With PBE, we obtain for Sr2HfTiO6 (Pmm2, #25) (ε_biax = -3% in the (001) plane) (remark: doubtful) a hole effective mass (harmonic mean over directions) of 1.338 m₀.
Calculations on InGa3S4 (P3m1) with LDA yield a hole effective mass (harmonic mean over directions) of 0.325 m₀.
With LDA, we obtain for ZrPtS4 (P2/m) (+1.5% uniaxial strain along [010]) a hole effective mass (harmonic mean over directions) of 0.472 m₀.
With r2SCAN+rVV10, we obtain for Be3HgO4 (I-42m, #121) (remark: doubtful) a hole effective mass (harmonic mean over directions) of 1.852 m₀.
Calculations on Mg2Zn2S3Se (Amm2, #38) with GLLB-SC yield a hole effective mass (harmonic mean over directions) of 0.591 m₀.
Calculations on Ti2Si3C5 (R3m, #160) with PBEsol yield a hole effective mass (harmonic mean over directions) of 0.759 m₀.
Calculations on WMo3S6Se2 (Cm, #8) (ε_biax = +1.5% in the (100) plane) with PBE+D3(BJ) yield a hole effective mass (harmonic mean over directions) of 0.702 m₀, a ΔE vs. the undeformed cell of 6.246 meV atom⁻¹ and a mean biaxial stress (tension positive) of 3.817 GPa.
With r2SCAN, we obtain for YScInN3 (P3m1, #156) ([0001] axis strained uniaxially by -3%) a hole effective mass (harmonic mean over directions) of 0.615 m₀.
With PBEsol, we obtain for ordered Ta0.5Nb0.5N (Imm2, #44) a hole effective mass (harmonic mean over directions) of 0.157 m₀, a modulus of rigidity (Hill average) of 259.9 GPa, a Young's modulus (Voigt–Reuss–Hill average) of 625.1 GPa, a Poisson's ratio (Hill) of 0.203 and a polycrystalline P-wave velocity of 7.698 km/s.
Calculations on ordered AlSe0.5S0.5 (P-6m2, #187) with r2SCAN+rVV10 yield a hole effective mass (harmonic mean over directions) of 0.552 m₀.
Calculations on ScIn3O6 (R3, #146) (ε_biax = +0.8% in the (0001) plane) with PBEsol (remark: doubtful) yield a hole effective mass (harmonic mean over directions) of 2.085 m₀.
Calculations on BaHgF4 (R-3m, #166) with LDA (remark: doubtful) yield a hole effective mass (harmonic mean over directions) of 2.434 m₀.
Calculations on ZrSiC2 (R3m, #160) with GLLB-SC yield a hole effective mass (harmonic mean over directions) of 0.863 m₀.
With LDA, we obtain for Cu2InGaO4 (C2/m, #12) ([001] axis strained uniaxially by -2%) (remark: doubtful) a hole effective mass (harmonic mean over directions) of 1.842 m₀.
Calculations on Y2Al5N7 (R-3m, #166) with LDA yield a hole effective mass (harmonic mean over directions) of 0.444 m₀.
Calculations on Mg2PbZn3Te6 (P3m1, #156) with PBEsol yield a hole effective mass (harmonic mean over directions) of 0.498 m₀.
With r2SCAN, we obtain for ordered Mg0.5Zn0.5O (Cm, #8) ([001] axis strained uniaxially by +3%) a hole effective mass (harmonic mean over directions) of 0.980 m₀.
Calculations on YGaAlN3 (P3m1, #156) with PBE yield a hole effective mass (harmonic mean over directions) of 0.556 m₀.
With LDA, we obtain for ScZnInO4 (R3m) a hole effective mass (harmonic mean over directions) of 2.040 m₀.
Calculations on PbCaSn2O6 (P4/mmm, #123) with TASK (remark: doubtful) yield a hole effective mass (harmonic mean over directions) of 1.691 m₀.
With PBE, we obtain for TiSiO4 (Cmmm) a hole effective mass (harmonic mean over directions) of 1.888 m₀, a modulus of rigidity (Hill average) of 144.5 GPa, a Young's modulus (Voigt–Reuss–Hill average) of 359.9 GPa, a Poisson's ratio (Hill) of 0.245 and a polycrystalline P-wave velocity of 10.17 km/s.
Calculations on Lu2ScAlO6 (P4/mmm, #123) with mBJ (remark: doubtful) yield a hole effective mass (harmonic mean over directions) of 1.276 m₀.
Calculations on Li4GeCO6 (C2, #5) with PBEsol yield a hole effective mass (harmonic mean over directions) of 2.232 m₀.
With LAK, we obtain for ordered W0.75Mo0.25Se2 (P-6m2, #187) a hole effective mass (harmonic mean over directions) of 0.811 m₀.